DFT results

Mg3SrBaO5 (Imm2)
functional: DFT (PBEsol)
remark: doubtful: the cell and its end members may not have kept one structure
enthalpy of mixing ΔH_mix from the Immm end members Sr2Mg3O5 and Ba2Mg3O5: 9.901 meV/atom